First-principles data

WC run on wurtzite MgTe (P6_3mc), (0001) plane strained biaxially by -1.5% finished: energy relative to the unstrained structure = 2.984 meV per atom, mean in-plane stress (negative in compression) = -0.897 GPa
DD-PBE0 run on Ga2ZnSeSTe2 (P1), ε_biax = -3% in the (100) plane, all other strains zero finished: computed Eg = 2.2 eV
revTPSS run on rock-salt HfC (Fm-3m), +1% uniaxial strain along [110] finished: volume per atom = 12 Å3/atom
PET-OMat-S (machine-learned potential) run on PdHf2Si2 (Immm), external pressure of 4.5 GPa finished: volume per atom = 16 Å3/atom